With r²SCAN, we obtain for the (0001) surface of Ba2RhZn (space group P63/mmc) (remark: on (0001), next to Ba, Rh and Zn) an activation barrier Ea for N2(ads) dissociation calculated with the r2SCAN functional of 1.54 eV, a r2SCAN N2(g) dissociative chemisorption barrier of 1.26 eV, a r²SCAN co-adsorption energy of adjacent N2 fragments of 0.25 eV and a N2 dissociation TS energy (r2SCAN) of 1.261 eV.
Calculations on a neutral Zn vacancy in Sr2Au6Zn3 (space group R-3c) (Zn-rich) with r²SCAN yield a ΔEf of 0.98 eV.
Calculations on Ti7VN8 (space group Fm-3m) with GGA-PBEsol yield a calculated density of 5.63 g cm⁻³, a ΔE vs. competing phases of 26 meV per atom and a D(EF) of 0.43 per eV per atom.
Calculations on Ca(i) in wurtzite gallium mononitride (space group P63mc) with a hydrogen-like model (on r²SCAN's band mass) (remark: a hydrogen-like estimate) yield an EC − ED (DD-RSH-CAM) of 0.03 eV and a deepest defect level from the nearest band edge (DD-RSH-CAM) of 0.11 eV.
Calculations on Ge(i) in TaNi6Al (space group P63/mmc) with r²SCAN yield a partial atomic volume of a single added Ge atom of 22.9 Å³ and a M_tot(host cell + one Ge atom) − M_tot(host cell) of 0.00 μ_B.
With r²SCAN+U, we obtain for neutral V(Mo) in AlMoO4 (space group Cmmm) (Mo-rich) a ΔEf of 7.54 eV.
With HSE, we obtain for Ba2NbO(PO4)2F (space group P21) a calculated Eg (direct) of 4.83 eV.
Calculations on SrEu4O5 (space group I4/m) with r²SCAN yield a bulk modulus B of 102 GPa.
Calculations on VAl5(10-10) (space group P6322) with r²SCAN yield a work function φ of 4.18 eV.
Calculations on Zr8O7Se8S (space group R3) with r²SCANh yield a calculated electronic band gap of 2.53 eV.
With r²SCAN, we obtain for the (24-1) surface of Sc4N (space group C2/c) a r²SCAN adsorption energy E_ads of molecularly adsorbed H2 of -0.19 eV.
Calculations on rhombohedral indium sesquioxide(01-12) with r²SCAN yield a specific surface energy of 1.32 J/m².
With r²SCAN, we obtain for the (112) surface of Sr2ZnMoO6 (space group I4/m) a specific surface energy of 1.02 J/m².
With r²SCAN+rVV10, we obtain for CsLa2I7 (space group Cmmm) a calculated electronic band gap of 2.50 eV.
With the study of a defect (r²SCAN+rVV10, against HSE06's band edges), we obtain for Be on Ga's site in Ga4SnSb2Se (space group I-42m) a defect formation energy (DFE) with EF at the center of the band gap, under defect-favoring growth conditions of 1.02 eV.
Calculations on CaRu6P4 (space group P-6m2) with r²SCAN yield a bulk modulus B of 236 GPa.
With GGA-PBEsol, we obtain for a neutral O vacancy in NaNiAsO4 (space group R-3) (O-rich) a ΔEf of 2.23 eV.
With r²SCAN, we obtain for NaHf3N4(0001) (space group P63/mmc) a work function φ of 2.50 eV.
With r²SCAN+rVV10, we obtain for TiSi2O6 (space group C2/c) a volume of 11.5 Å^3/atom.
Calculations on NaBiSe2 (space group R-3m) with r²SCAN+rVV10, harmonic yield a min. optical phonon freq. at Γ (DFT-r2SCAN, neg. if imag.) of 70 cm^-1, a r2SCAN frequency of the highest-lying Γ phonon before the LO-TO correction of 173 cm^-1, an ω_min at cell-doubling q-points (r2SCAN, negative if imaginary) of 32 cm^-1, a frequency of the most unstable phonon mode from r2SCAN (negative, or 0 if all modes are stable) of 0 cm^-1, an ω_max (r2SCAN) of 206 cm^-1 and a mean phonon wavenumber at the r²SCAN level of 113 cm^-1.
With r²SCAN, we obtain for the (10-11) surface of ZrN (space group P63/mmc) a specific surface energy of 2.18 J/m².
Calculations on melilite-type Ba2MnGe2O7 with r²SCAN+U yield an E_f of -2.51 eV atom⁻¹.
With r²SCAN, we obtain for the (100) surface of Ti5CuSb2 (space group I4/mcm) a F adsorption energy (r2SCAN) of -2.891 eV.
Calculations on FeCo6Al5(010) (space group Cmmm) (slab: large) with RPBE yield an adsorption energy of OH calculated with the RPBE functional of -0.27 eV.
Calculations on Rb2CdGeSe4 (space group I-42m) (start: r²SCAN) with GW (G0W0 from r²SCAN) yield a calculated electronic band gap of 3.52 eV.
Calculations on SrCu3Sn4O12 (space group Im-3) with a search for hops corrected in HSE06 (with a learned potential, which alone relaxed some or all structures) (remark: here with no correction for the supercell's size) yield an activation energy for oxygen migration by the vacancy mechanism along the most favourable path, calculated with HSE06 of 0.94 eV.
Calculations on ordered Ba0.5Sr0.5O (space group R-3m) with r²SCAN (remark: no self-trapped carrier was found) yield a stabilization energy due to electron self-trapping of 0.00 eV and an EST (electron localised on a metal or metalloid) of 0.00 eV.
Calculations on the (101) surface of Ba6Y2Ga4O15 (space group P2/c) with r²SCAN yield an ionization potential (IP) of 4.16 eV.
With r²SCAN, at 0 K, by one route, we obtain for SrZrTeO6 (space group P312) a spontaneous polarization of 0 μC/cm².
With r²SCAN, we obtain for Dy2InTe (space group P63/mmc) a calculated density of 7.92 g cm⁻³, a ΔE vs. competing phases of 130 meV per atom and a D(EF) of 0.55 per eV per atom.
Calculations on HfSn2O6 (space group Pnnm) with G0W0 with spin-orbit coupling yield a calculated electronic band gap of 4.22 eV.
Calculations on SrBiVO5 (space group P-1) with GGA-PBEsol yield a bulk modulus B of 39 GPa.